Computed values

| Compound | Space group | Case | Theory | Nearest-neighbour distance of Li in the bulk, charge state +1 [Å] | Lowdin charge of Li, bulk defect in charge state +1 [e] |
|---|---|---|---|---|---|
| GaP | F-43m | interstitial Li at the perfect screw dislocation, Burgers vector 1/2⟨110⟩, line along ⟨110⟩, core structure: glide set, reconstructed with a double period, one defect per 15.4 Å of line | DFT (r2SCAN) | 2.39 | 0.77 |